Formula; Symmetry; Theory; Result
monoclinic SrPdPtBi₂; P2₁/m, #11; r²SCAN+rVV10; "imaginary dielectric function ε2 (interband only) at 0.5 eV 83; imaginary dielectric function ε2 (interband only) at 0.75 eV 51; imaginary dielectric function ε2 (interband only) at 1 eV 30; imaginary dielectric function ε2 (interband only) at 1.25 eV 20; imaginary dielectric function ε2 (interband only) at 1.5 eV 15; imaginary dielectric function ε2 (interband only) at 2 eV 11"
monoclinic Pt₄AgB; C2/c, #15; r²SCAN; "imaginary dielectric function ε2 (interband only) at 0.5 eV 87; imaginary dielectric function ε2 (interband only) at 0.75 eV 59; imaginary dielectric function ε2 (interband only) at 1 eV 41; imaginary dielectric function ε2 (interband only) at 1.25 eV 33; imaginary dielectric function ε2 (interband only) at 1.5 eV 29; imaginary dielectric function ε2 (interband only) at 2 eV 17"
SrNi2Cu4; I4/mmm; r²SCAN; "imaginary dielectric function ε2 (interband only) at 3 eV 12; imaginary dielectric function ε2 (interband only) at 5 eV 5.3"
orthorhombic MgIn₆Ga₂; Immm, #71; r²SCAN; "imaginary dielectric function ε2 (interband only) at 3 eV 6.7; imaginary dielectric function ε2 (interband only) at 5 eV 1.3"
orthorhombic Y₂ScMg; Imm2, #44; r²SCAN; "imaginary dielectric function ε2 (interband only) at 0.5 eV 57; imaginary dielectric function ε2 (interband only) at 0.75 eV 40; imaginary dielectric function ε2 (interband only) at 1 eV 26; imaginary dielectric function ε2 (interband only) at 1.25 eV 20; imaginary dielectric function ε2 (interband only) at 1.5 eV 17; imaginary dielectric function ε2 (interband only) at 2 eV 19"
monoclinic Cs₂Sn₂Sb₂Te; C2/m, #12; r²SCAN+rVV10; "imaginary dielectric function ε2 (interband only) at 3 eV 7.6; imaginary dielectric function ε2 (interband only) at 5 eV 6.5"
CaCu4Zn4; I4/m; r²SCAN; "imaginary dielectric function ε2 (interband only) at 3 eV 6.1; imaginary dielectric function ε2 (interband only) at 5 eV 5.0"
monoclinic Ca₂YHfP₄; P2/m, #10; r²SCAN; "imaginary dielectric function ε2 (interband only) at 0.5 eV 18; imaginary dielectric function ε2 (interband only) at 0.75 eV 16; imaginary dielectric function ε2 (interband only) at 1 eV 7.0; imaginary dielectric function ε2 (interband only) at 1.25 eV 9.9; imaginary dielectric function ε2 (interband only) at 1.5 eV 11; imaginary dielectric function ε2 (interband only) at 2 eV 9.2"
hexagonal ScFe₆Sn₆; P6/mmm, #191; r²SCAN; "imaginary dielectric function ε2 (interband only) at 3 eV 20; imaginary dielectric function ε2 (interband only) at 5 eV 11"
hexagonal Hf₃CoCu₂Al₃; P6̄2m, #189; r²SCAN; "imaginary dielectric function ε2 (interband only) at 0.5 eV 59; imaginary dielectric function ε2 (interband only) at 0.75 eV 38; imaginary dielectric function ε2 (interband only) at 1 eV 35; imaginary dielectric function ε2 (interband only) at 1.25 eV 25; imaginary dielectric function ε2 (interband only) at 1.5 eV 22; imaginary dielectric function ε2 (interband only) at 2 eV 21"
hexagonal TiNb₂AlB₈; P6/mmm, #191; r²SCAN; "imaginary dielectric function ε2 (interband only) at 0.5 eV 48; imaginary dielectric function ε2 (interband only) at 0.75 eV 27; imaginary dielectric function ε2 (interband only) at 1 eV 28; imaginary dielectric function ε2 (interband only) at 1.25 eV 29; imaginary dielectric function ε2 (interband only) at 1.5 eV 24; imaginary dielectric function ε2 (interband only) at 2 eV 23"
SrAu4Ga8Si; P4mm; r²SCAN; "imaginary dielectric function ε2 (interband only) at 3 eV 16; imaginary dielectric function ε2 (interband only) at 5 eV 5.2"
tetragonal Pd₅AgGe; P4/mmm, #123; r²SCAN; "imaginary dielectric function ε2 (interband only) at 0.5 eV 41; imaginary dielectric function ε2 (interband only) at 0.75 eV 41; imaginary dielectric function ε2 (interband only) at 1 eV 33; imaginary dielectric function ε2 (interband only) at 1.25 eV 29; imaginary dielectric function ε2 (interband only) at 1.5 eV 25; imaginary dielectric function ε2 (interband only) at 2 eV 17"
monoclinic HfPd₂Au₄; C2/m, #12; r²SCAN; "imaginary dielectric function ε2 (interband only) at 3 eV 17; imaginary dielectric function ε2 (interband only) at 5 eV 6.3"
Ba3Pd4Ge2; C2/m; r²SCAN; "imaginary dielectric function ε2 (interband only) at 0.5 eV 47; imaginary dielectric function ε2 (interband only) at 0.75 eV 26; imaginary dielectric function ε2 (interband only) at 1 eV 21; imaginary dielectric function ε2 (interband only) at 1.25 eV 23; imaginary dielectric function ε2 (interband only) at 1.5 eV 15; imaginary dielectric function ε2 (interband only) at 2 eV 11"
monoclinic La₄As₂TeSe; P2/m, #10; r²SCAN+rVV10; "imaginary dielectric function ε2 (interband only) at 3 eV 5.0; imaginary dielectric function ε2 (interband only) at 5 eV 8.1"
tetragonal Y₂Pt₄AgGa₃; P4̄m2, #115; r²SCAN; "imaginary dielectric function ε2 (interband only) at 3 eV 8.7; imaginary dielectric function ε2 (interband only) at 5 eV 6.8"
Zr6NbAl5; P2/m; r²SCAN; "imaginary dielectric function ε2 (interband only) at 0.5 eV 67; imaginary dielectric function ε2 (interband only) at 0.75 eV 53; imaginary dielectric function ε2 (interband only) at 1 eV 40; imaginary dielectric function ε2 (interband only) at 1.25 eV 38; imaginary dielectric function ε2 (interband only) at 1.5 eV 34; imaginary dielectric function ε2 (interband only) at 2 eV 25"
MgIrGe; Pnma; r²SCAN; "imaginary dielectric function ε2 (interband only) at 0.5 eV 33; imaginary dielectric function ε2 (interband only) at 0.75 eV 22; imaginary dielectric function ε2 (interband only) at 1 eV 13; imaginary dielectric function ε2 (interband only) at 1.25 eV 13; imaginary dielectric function ε2 (interband only) at 1.5 eV 16; imaginary dielectric function ε2 (interband only) at 2 eV 20"
monoclinic Pd₄Zn₃Al₂; C2/m, #12; r²SCAN; "imaginary dielectric function ε2 (interband only) at 3 eV 8.2; imaginary dielectric function ε2 (interband only) at 5 eV 7.4"
tetragonal Mg₃HfPd₄; I4/mmm, #139; r²SCAN; "imaginary dielectric function ε2 (interband only) at 0.5 eV 64; imaginary dielectric function ε2 (interband only) at 0.75 eV 26; imaginary dielectric function ε2 (interband only) at 1 eV 21; imaginary dielectric function ε2 (interband only) at 1.25 eV 16; imaginary dielectric function ε2 (interband only) at 1.5 eV 11; imaginary dielectric function ε2 (interband only) at 2 eV 9.6"
orthorhombic Tm₂Au; Pnma, #62; r²SCAN; "imaginary dielectric function ε2 (interband only) at 0.5 eV 44; imaginary dielectric function ε2 (interband only) at 0.75 eV 29; imaginary dielectric function ε2 (interband only) at 1 eV 23; imaginary dielectric function ε2 (interband only) at 1.25 eV 26; imaginary dielectric function ε2 (interband only) at 1.5 eV 20; imaginary dielectric function ε2 (interband only) at 2 eV 19"
rhombohedral Sc₃Ni₈Zn; R3m, #160; r²SCAN; "imaginary dielectric function ε2 (interband only) at 3 eV 12; imaginary dielectric function ε2 (interband only) at 5 eV 8.6"
orthorhombic PuNiIr; Imma, #74; r²SCAN; "imaginary dielectric function ε2 (interband only) at 3 eV 18; imaginary dielectric function ε2 (interband only) at 5 eV 9.4"